First-principles data

Calculations on a (110) slab of CoNiAs [#216] (3.8 Å thick film) with vdW-DF3-opt1 yield an electronic density of states near the Fermi level (within about 0.2 eV) of 1.004 states/eV per atom.
Calculations on Na5CuN2 [I4/mmm] with MACE-MPA-0 (machine-learned potential) yield a formation enthalpy of 0.06 eV per atom.
Calculations on a (001) slab of HfNb2Mo8 [#12] (13.7 Å thick film) with HSE06 yield an electron work function of 3.65 eV.
With PBEsol, we obtain for a (110) slab of CuAu5Sn4 [#79] (5.9 Å thick film) (remark: doubtful) an electronic density of states near the Fermi level (within about 0.2 eV) of 0.378 states/eV per atom.
With HSE06, we obtain for a (001) slab of C54 RuAl2 (11.0 Å thick film) (remark: doubtful: it includes the strain energy of another functional's geometry) a γ_surf of 2.21 J/m2.
With HSEsol+SOC, we obtain for a (11-20) slab of LaTaSi3 [#194] (6.2 Å thick film) a calculated electronic band gap of 0.00 eV.
Calculations on Zr [Fm-3m] with HSE03 yield an electronic density of states near the Fermi level (within about 0.4 eV) of 1.282 states/eV per atom.
Calculations on a (100) slab of AuAg8 [#139] (8.6 Å thick film) with GAM yield an electronic density of states near the Fermi level (within about 0.2 eV) of 0.312 states/eV per atom.
Calculations on a (100) slab of SrFeB [#129] (3.7 Å thick film) with HSE06 (remark: doubtful) yield a largest atomic spin magnetic moment of 2.175 Bohr magnetons.
Calculations on HCrO2 [#9] with PBEsol+DMFT yield a highest long-lived on-site d-electron moment in the paramagnetic (PM) phase of 2.934 Bohr magnetons and a largest instantaneous d-electron local moment of 3.068 Bohr magnetons.
With PBEsol, we obtain for a neutral O vacancy (4-fold site) in Sr2ScTiO6 [C2/m] (30-atom cell, from the pure elements) (remark: doubtful) a defect formation energy of -0.37 eV.
With PBEsol, we obtain for the (11-20) surface of Hf4C2AsTe [P-6m2] (8.6 Å film) a γ_surf of 2.07 J/m2.